First-principles data

According to r²SCAN, Fe3Ni (Cmmm) has a largest local moment of 2.86 Bohr magnetons, a spontaneous magnetization of 2.24 T, a magnitude of the spin polarization at the Fermi level of 63 % and an E(lowest non-FM order) − E(FM) of 42 meV per magnetic atom.